r2SCAN run on wurtzite GaSb (space group P63mc) finished: a-axis lattice constant = 4.321 Å, c = 7.130 Å, mass density = 5.517 g/cm³, avg. NN distance r_NN = 2.652 Å, mean bond length at the Sb site for 4-fold coordination = 2.655 Å [experiment: GaSb (cubic, F-43m): density = 5.61 g/cm³]
r2SCAN run on ZrGe (zirconium monogermanide) (space group Cmcm), (001) biaxial strain, ε = +1.5% finished: a-axis lattice constant = 3.887 Å, length of lattice vector b = 10.30 Å, c = 3.818 Å, mass density = 7.123 g/cm³, avg. NN distance r_NN = 2.702 Å, smallest first-neighbour distance of zirconium = 2.768 Å
r²SCAN+D3(BJ) run on Nb2TiPtS8 (space group P3m1), (0001) biaxial strain, ε = +1.2% finished: a-axis lattice constant = 3.466 Å, c = 22.59 Å, mass density = 4.841 g/cm³, avg. NN distance r_NN = 2.446 Å, smallest first-neighbour distance of niobium = 2.490 Å, maximum distance from Nb to its first-shell neighbors = 2.493 Å
PBEsol run on HgTe (mercury telluride) (space group F-43m), under 4 GPa finished: a-axis lattice constant = 6.344 Å, mass density = 8.540 g/cm³, avg. NN distance r_NN = 2.747 Å, smallest first-neighbour distance of mercury = 2.747 Å, maximum distance from Hg to its first-shell neighbors = 2.747 Å, ΔV/V = -7.484 % [experiment: HgTe (F-43m) at ambient pressure: a = 6.42 Å, density = 8.17 g/cm³]
r2SCAN run on ZrSiC2 (space group P3m1) finished: a-axis lattice constant = 3.378 Å, c = 5.410 Å, mass density = 4.452 g/cm³, avg. NN distance r_NN = 1.954 Å, smallest first-neighbour distance of silicon = 1.852 Å, maximum distance from Si to its first-shell neighbors = 2.016 Å
r2SCAN run on CaIrSn (space group P4/nmm), at 6 GPa finished: a-axis lattice constant = 4.336 Å, c = 6.882 Å, mass density = 9.009 g/cm³, avg. NN distance r_NN = 2.787 Å, smallest first-neighbour distance of tin = 2.657 Å, maximum distance from Sn to its first-shell neighbors = 2.657 Å
r2SCAN run on monoclinic TaBiBa2O6, uniaxially strained by -2% along [001] finished: a-axis lattice constant = 10.42 Å, length of lattice vector b = 6.103 Å, c = 5.987 Å, mass density = 8.057 g/cm³, avg. NN distance r_NN = 2.161 Å, smallest first-neighbour distance of oxygen = 1.989 Å
HSE06 run on AgScTe2 (space group R3m) finished: a-axis lattice constant = 4.253 Å, c = 22.46 Å, mass density = 5.776 g/cm³, avg. NN distance r_NN = 2.806 Å
r2SCAN run on ScRbS2 (space group P63/mmc) finished: a-axis lattice constant = 3.847 Å, c = 15.17 Å, mass density = 3.323 g/cm³, avg. NN distance r_NN = 2.784 Å
r2SCAN run on KGaS2 (potassium thiogallate) (space group I4/mcm) finished: a-axis lattice constant = 7.722 Å, c = 6.234 Å, mass density = 3.090 g/cm³, avg. NN distance r_NN = 2.510 Å, mean bond length at the K site for 10-fold coordination = 3.269 Å
PBEsol run on ZnPdTi2 (space group I4/mmm) finished: a-axis lattice constant = 3.835 Å, c = 8.073 Å, mass density = 7.485 g/cm³, avg. NN distance r_NN = 2.711 Å
r2SCAN run on CoRh2Ru2 (space group Immm) finished: a-axis lattice constant = 2.662 Å, length of lattice vector b = 3.712 Å, c = 13.27 Å, mass density = 11.82 g/cm³, avg. NN distance r_NN = 2.555 Å